| compound | space group | system | theory | remark | result |
|---|---|---|---|---|---|
| In-Ga-O in the amorphous phase (In:Ga at. ratio 2:1) | - | In atom (bonded to 6 O at 2.14 to 2.35 Å), defect-free, quenched sample 2 | HSE06 on r2SCAN geometries | such values missed their lab check, which had only other elements; a learned potential made the glass | quadrupole coupling C_Q of ¹¹⁵In 254 MHz |
| clean AlN(10-10) surface | - | ordered monolayer of the thiol C8H18S (R-SH → RS* + H*, R = octyl, H* on a surface anion), 4.32 molecules per nm², 2 per cell | rev-vdW-DF2 | this kind of calculation missed its lab check | monolayer thickness (from the uncoated surface's top atom to the molecules', not counting H) 10.6 Å |
| H-terminated Si(100)-(2×1), one H per dimer atom | - | etch step (*O)(*Si)(*SiH)SiF + HF(g) + H2O(g) → (*O)(*Si)SiF2 + *SiH2 + H2O(g) (HF breaking the Si-Si dimer bond, with H2O as the proton's relay; O inserted in one of its back bonds), 1.18 nm² cell | rev-vdW-DF2//r2SCAN+rVV10 | not checked against measurements | co-adsorption energy of both molecules before reaction (negative if bound) -0.83 eV; reaction energy (from the separated reactants to the separated products) -1.74 eV; reaction energy (from the separated reactants to the adsorbed products, before desorption) -1.93 eV; desorption energy of the gaseous product 0.20 eV |
| aqueous cleavage of the Si-O bond of Si(OH)2-O in the ring Si(OH)2O(Si(OH)2O) (a cluster model of strained SiO2) by HF with H3O⁺ | - | 3 further explicit waters, etchant at 1 mol/L, its parts already together, associative path | ωB97M-V/SMD//B3LYP-D4 | this method missed its lab check | Gibbs energy of the reactant complex relative to the separated reactants (25 °C) 24.9 kJ/mol; Gibbs energy of the first transition state relative to the separated reactants (Si-F forms and 2 H transfers, 25 °C) 30.5 kJ/mol; Gibbs energy of the first intermediate relative to the separated reactants (adduct, 25 °C) -10.2 kJ/mol; Gibbs energy of the second intermediate relative to the separated reactants (adduct, 25 °C) -5.5 kJ/mol; Gibbs energy of the product complex relative to the separated reactants (25 °C) -88.0 kJ/mol |
| amorphous Al2O3 with 7.2 OH per nm² | - | C atom (bonded to 2 H and 2 C; C-C 1.48 to 1.52 Å) of intact adsorbed butanal, coverage 0.90 per nm² | HSE06 ΔSCF on r2SCAN+rVV10 geometries | one small patch, and a learned potential made the glass; the surface is metastable, as it has a lower form; less sure, as electrons probably drifted into a level that the hole pulls down | core-level C 1s binding energy (from the vacuum level of the adsorbate-free surface, calibrated to one measured line) 291.42 eV |
| Al(CH3)2BrCl* → Al(CH3)BrCl* + CH3* step on the Al-terminated (110) facet of γ-TiAl | - | - | rev-vdW-DF2 | this method puts whole depositions too far uphill | reaction energy (each species adsorbed separately) -0.21 eV |
| α-quartz O2Si | No. 154 | P-on-O substitution (PO) | r2SCAN meta-GGA | this charge state isn't settled | distance from the P atom to its nearest neighbour, O (charge +5) 1.70 Å; displacement of the P atom from the lattice site (charge +5) 1.66 Å; distance from the P atom to its nearest neighbour, O (charge +3) 1.81 Å; displacement of the P atom from the lattice site (charge +3) 1.46 Å; distance from the P atom to its nearest neighbour, O (charge +2) 1.85 Å; displacement of the P atom from the lattice site (charge +2) 1.07 Å |
| RuCp2/Ru(0001) adsorption system with no coadsorbates | - | coverage 0.99 per nm², intact | rev-vdW-DF2 | the same calculation in r2SCAN+rVV10 missed its lab check; partly dissociated, with a bond stretched by over 18%; at best metastable, as a reacted form is lower in r2SCAN+rVV10 | adsorption energy (negative if bound) -1.55 eV |
| aqueous-phase H2O2 oxidation of the SiH(SiH3)(OH)-SiH3 cluster model of Si at its Si-Si bond | - | 3 further explicit waters, etchant at 1 mol/L, one-step oxidation | DLPNO-CCSD(T)/CBS//B3LYP-D4 plus ωB97M-V/SMD solvation | this method missed its lab check; the change with temperature is unreliable; a lower path may exist | log10 of the Eyring rate per bond in s⁻¹ (80 °C, 1 mol/L of etchant) -4.5 |
| amorphous Si3N4 with 4.3×10¹⁴ cm⁻² NH2 and 4.3×10¹⁴ cm⁻² NH | - | reaction [C4H7O2]* + HfCl4 → Cl* + [C4H7O2]HfCl3 at a full inhibitor layer of butanoic acid (bound by nPrCOOH + NH2* → C4H7O2* + NH3; 4.3 per nm²), 1.16 nm² cell | HSE06-D3(BJ)//r2SCAN+rVV10 | not checked against measurements; its edge-sharing tetrahedra may be unusually reactive; one patch of a glass that a learned potential made; the slab has a lower form | reaction energy (from the separated reactants to the adsorbed products) 0.39 eV |
| vacuum-separated HfO2 (111) slab containing 5 cation layers and constructed from the monoclinic structure (space group P21/c) | - | with 1 HF taken up on each face per 49 Å² cell | r2SCAN+rVV10 | not checked against measurements | mean cation Bader charge in cation layer 1 (counted from the surface, mean of both faces) 2.65 e; mean cation Bader charge in cation layer 2 (counted from the surface, mean of both faces) 2.65 e; mean cation Bader charge in cation layer 3 (counted from the surface, mean of both faces) 2.65 e |
| Cu | Fm-3m | Mg on Cu's site at the top of the slip by 1/6[11-2] on (111) | RPBE on r2SCAN geometries | not checked against measurements | segregation energy (on the site nearest the fault plane, negative if bound) -0.064 eV |
| O dangling bond (backed by one Hf) near the interface of amorphous HfO2 on monolayer WS2 | - | 2.0 Å into the amorphous HfO2 from interface 1 | HSE06+D3(BJ) | one site in one model | net spin moment (charge state +1) 0.00 μB; length of the O atom's shortest bond, to O (charge state +1) 1.44 Å; intrinsic atomic orbital (IAO) charge of the O atom (charge state +1) -0.44 e |
| gas-phase dissociative ionization e⁻ + SiH3(CH2tBu) → SiH2(CH2tBu)⁺ + H + 2 e⁻ | - | - | CCSD(T)//ωB97X-D3(BJ) | not checked against measurements | thermochemical threshold energy at 0 K 10.70 eV |
| amorphous InGaZnO4 of low density (5.53 g/cm³) | - | O atom (neighbours Ga at 1.82 Å (which has 5 O), Ga at 1.88 Å (5 O), Zn at 1.92 Å (4 O); 3.46 Å from the defect) at interstitial H (charge -1; as H on metal; nearest metals In at 1.9 Å, In at 2.3 Å, Ga at 3.2 Å, In at 3.2 Å and In at 3.3 Å) | r2SCAN ΔSCF | not checked against measurements; a learned potential made the glass; usually not the lowest form at this charge; without the cell's charged background, about 0.2 eV higher per unit of positive charge | core-level O 1s binding-energy shift (relative to its element's mean in the defect-free film) 0.02 eV |
| process BF2(NH2)(g) + e⁻ → BF(NH2)(g) + F⁺(g) + 2e⁻ | - | - | ωB97M-V//ωB97X-D3(BJ) | not checked against measurements | thermochemical threshold energy at 0 K 24.78 eV |